First-principles data

Crystal & Symmetry & System & Functional & Remark & Result \\
\hline
NaCl-type LaAs & - & neutral V(As), 32-atom cell & DFT (PBEsol) & - & density of states within about 0.4 eV of the Fermi level 0.300 states/eV per atom \\
Zr2VCoH6 & Amm2 & - & DFT (PBE) & - & density of states within about 0.4 eV of the Fermi level 0.443 states/eV per atom; spin polarisation near the Fermi level -9.46 %; largest spin moment on one atom 0.642 μB \\
C54-TiSi2 & - & - & optB88-vdW & - & density of states within about 0.4 eV of the Fermi level 0.364 states/eV per atom \\
monoclinic TaSi3C2Ge2 & #6 & - & DFT (PBE) & - & density of states within about 0.4 eV of the Fermi level 0.208 states/eV per atom \\
hexagonal ScZnSi & #187 & - & rev-vdW-DF2 & - & density of states within about 0.4 eV of the Fermi level 0.422 states/eV per atom \\
monoclinic HfTiB2 & #11 & neutral O(i), 32-atom cell & DFT (PBEsol) & - & density of states within about 0.4 eV of the Fermi level 0.469 states/eV per atom \\
orthorhombic TaWN2 & #25 & - & DFT (PBEsol) & - & density of states within about 0.4 eV of the Fermi level 0.385 states/eV per atom \\
trigonal Pt2S2SeTe & #156 & neutral Se(Te), 24-atom cell & rev-vdW-DF2 & - & density of states within about 0.4 eV of the Fermi level 0.248 states/eV per atom \\
monoclinic Pt3PdGeSi3 & #6 & Ga(Si) (next to 2 Ge, 1 Pd and 5 Pt), 8.33% Ga & rev-vdW-DF2 & - & density of states within about 0.4 eV of the Fermi level 0.250 states/eV per atom \\
MnInAl & Fmmm & Ge substituting for Al, 25% Ge & PW91 & - & density of states within about 0.4 eV of the Fermi level 0.628 states/eV per atom; spin polarisation near the Fermi level -5.34 %; net spin moment of the cell 6.715 μB; largest spin moment on one atom 1.860 μB \\
tetragonal LiRh2Si2 & #127 & neutral V(Rh), 30-atom cell & DFT (PBE) & - & density of states within about 0.4 eV of the Fermi level 0.286 states/eV per atom \\
cubic Mg3La & #225 & Zr(La), 1 in 8 & DFT (PBEsol) & doubtful & density of states within about 0.4 eV of the Fermi level 0.519 states/eV per atom \\
four-layer hexagonal BaRuO3 & - & neutral V(Ba) (site 1 of 2), 40-atom cell & DFT (PBEsol) & doubtful & density of states within about 0.4 eV of the Fermi level 0.590 states/eV per atom \\
orthorhombic HfMo2TiO8 & #47 & - & MS2 & - & density of states within about 0.4 eV of the Fermi level 0.280 states/eV per atom; spin polarisation near the Fermi level 96.37 %; largest spin moment on one atom 1.723 μB \\
cubic Ba2LiOsO6 & #225 & - & DFT (PBEsol) & doubtful & density of states within about 0.4 eV of the Fermi level 0.396 states/eV per atom; spin polarisation near the Fermi level 10.71 % \\
orthorhombic CrMoN2 & #25 & - & DFT (LDA) & doubtful & density of states within about 0.4 eV of the Fermi level 0.612 states/eV per atom \\
monoclinic Si4GeC3 & #6 & - & DFT (LDA) & - & density of states within about 0.4 eV of the Fermi level 0.135 states/eV per atom \\
rhombohedral Ti2CN & #166 & P(N), 14.3% P & DFT (LDA) & - & density of states within about 0.4 eV of the Fermi level 0.334 states/eV per atom \\
TaMoS4 & - & P substituting for S (next to 1 Mo and 2 Ta) in a sheet, 6.25% P & DFT (PBE) & - & density of states within about 0.4 eV of the Fermi level 0.491 states/eV per atom \\
trigonal NbW2MoS8 & #156 & neutral Nb(W) (site 2 of 2), 36-atom cell & rev-vdW-DF2 & - & density of states within about 0.4 eV of the Fermi level 0.265 states/eV per atom \\
trigonal Pt3NiAl6 & #156 & Au(Pt) (site 2 of 3), 1 in 9 & r2SCAN+SOC & - & density of states within about 0.4 eV of the Fermi level 0.188 states/eV per atom \\
ZrW2 & Fd-3m & Nb substituting for W, 1 in 16 & optB88-vdW & - & density of states within about 0.4 eV of the Fermi level 0.552 states/eV per atom \\
CdI2-type PtSe2 & - & - & revTPSS & - & density of states within about 0.4 eV of the Fermi level 0.241 states/eV per atom \\
hexagonal LiMg7 & #187 & Zr(Li), 25% Zr & DFT (PBEsol) & - & density of states within about 0.4 eV of the Fermi level 0.454 states/eV per atom \\
rhombohedral Ni6Al2In7 & #146 & - & DFT (PBEsol) & - & density of states within about 0.4 eV of the Fermi level 0.351 states/eV per atom \\
NbMoS2Se2 & P3m1 & neutral Se vacancy (site 1 of 4), 36-atom cell & optB88-vdW & - & density of states within about 0.4 eV of the Fermi level 0.455 states/eV per atom \\
Ba2TiNbO6 & Cmmm & N substituting for O (next to 2 Ti), 1 in 18 & DFT (r2SCAN) & - & density of states within about 0.4 eV of the Fermi level 0.191 states/eV per atom \\
hollandite-type KIr4O8 & #87 & neutral V(Ir), 26-atom cell & DFT (PBE) & - & density of states within about 0.4 eV of the Fermi level 0.562 states/eV per atom \\
trigonal Ru2Ni & #164 & Co(Ru), 25% Co & DFT (LDA) & - & density of states within about 0.4 eV of the Fermi level 1.386 states/eV per atom; spin polarisation near the Fermi level -8.63 %; net spin moment of the cell 1.637 μB; largest spin moment on one atom 1.292 μB \\
Sr2Pd4As2SbP & P4mm & - & MS2 & - & density of states within about 0.4 eV of the Fermi level 0.404 states/eV per atom \\
monoclinic Ge5Si3C4 & #6 & Ga(Ge) (site 2 of 5), 20% Ga & GFN1-xTB (tight binding) & - & density of states within about 0.4 eV of the Fermi level 0.161 states/eV per atom \\
triclinic Cu2Al5 & #2 & Ga(Al) (next to 8 Al and 4 Cu), 1 in 25 & DFT (LDA) & - & density of states within about 0.4 eV of the Fermi level 0.321 states/eV per atom \\